First-principles data

| Formula | Space group | System | Functional | Result |
|---|---|---|---|---|
| Hf3SnO8 | Amm2 | - | PBEsol | lowest optical phonon at the zone centre (negative if imaginary) 17.75 cm⁻¹; mean electronic relative permittivity 5.156 |
| Fe2Co3Ni3 | Pmmm, No. 47 | - | PET-OMat-S (machine-learned potential) | lowest optical phonon at the zone centre (negative if imaginary) 154.5 cm⁻¹ |
| Sb3As | R-3m, No. 166 | -1.5% equibiaxial strain in (0001) | LDA | lowest optical phonon at the zone centre (negative if imaginary) 43.53 cm⁻¹ |
| chalcopyrite AgInSe2 | I-42d, No. 122 | +2% biaxial strain in (001), no Poisson relaxation | LDA | lowest optical phonon at the zone centre (negative if imaginary) 34.78 cm⁻¹ |